Simulation summary

The (001) surface of LaBrI2 [P21/m] (7.5 Å film) was studied in DFT (PBEsol), where its E_surf equals 0.07 J/m².
A neutral vacancy on the bismuth sublattice in BiAgBa [P-6m2] (24 atoms per supercell, pure elements as reference) was studied in r2SCAN+SOC (remark: doubtful: it includes the strain energy of another functional's geometry), where its formation energy E_f equals 2.82 eV.
Within rev-vdW-DF2, the (1 0 1) L10 RhV surface (4.3 Å slab) (remark: doubtful: the cells may differ in a second way, such as a distortion that only some of them made, so their differences needn't come from the stated change) is found to have a DOS near EF (about ±0.2 eV) of 1.774 states/eV per atom.
Within DFT (r2SCAN), the (0001) Co surface [P6/mmm] (6.4 Å slab) is found to have an E_surf of 2.75 J/m². When Co (Fm-3m) is measured, the mean surface energy is 2.282 J/m² (high temperature, near melting point).
Within DFT (r2SCAN), a zinc-for-scandium substitution (site 1 of 3) in Sc3InO6 [Cm] (with 16.7% zinc) is found to have a unit-cell parameter a of 11.79 Å, a b of 3.205 Å, a c of 6.860 Å, an average distance from the impurity site to the 6 nearest atoms of 2.193 Å and a volume change per atom of -0.277 %.
CuPdSr2As4 [Amm2] was studied in hybrid DFT (HSE06) (remark: doubtful: it includes the strain energy of another functional's geometry), where its E_f equals -0.78 eV atom⁻¹.
the (0 0 1) Co2Mn3 surface [C2/c] (5.8 Å slab) was studied in PBEsol+SOC (remark: doubtful), where its E_surf equals 3.71 J/m².
Within DFT (r2SCAN), a neutral tellurium-on-selenium antisite defect (site 2 of 4) in SnPb6Se4Te3 [Cm] (42 atoms per supercell, pure elements as reference) is found to have a formation energy E_f of 0.36 eV.
Within rev-vdW-DF2, the (100) surface of BaIrNiAs2 [I-4m2] (10.0 Å film) is found to have a work function φ of 3.74 eV.
Within BLYP, the (1 1 0) InNiRhMg surface [F-43m] (8.8 Å slab) is found to have a DOS near EF (about ±0.2 eV) of 0.529 states/eV per atom.
The (010) surface of orthorhombic ZnGeN2 [Pna21] (9.6 Å film) was studied in DFT (PBEsol), where its ionization potential (IP) equals 6.06 eV.
A cadmium-for-indium substitution in BiInAg4 [F-43m] (site fraction 1/4) was studied in MS0 (remark: doubtful), where its substitution energy E_sub equals 0.21 eV.
A (010) film of TiVO4 (about 8 Å thick ({100} on the underlying tetragonal axes)) was studied in DFT (PBEsol), where its work function φ equals 4.59 eV.
A neutral Sr vacancy in SrScCuTe3 [P21/m] (24-atom cell) was studied in hybrid DFT (HSE06), where its calculated maximum gap around the Fermi energy equals 0.768 eV and its calculated energy separation between the highest filled and lowest empty states equals 0.000 eV.
Al3B2As5 [Imm2] was studied in DFT (r2SCAN), where its average electron effective mass equals 0.31 m_e.
Within DFT (r2SCAN), Ga substituting for Cr in L12 CrPt3 [Pm-3m] (1 in 8) is found to have a DOS near EF (about ±0.4 eV) of 1.060 states/eV per atom, a degree of spin polarisation around EF of 46.75 %, a total magnetic moment per cell of 21.47 μB and a maximum local spin moment of 3.212 μB.